First-principles data

| crystal | symmetry | method | formation energy per atom [eV atom⁻¹] |
|---|---|---|---|
| HfRuRhAl | #216 | DFT-PBEsol | -0.95 |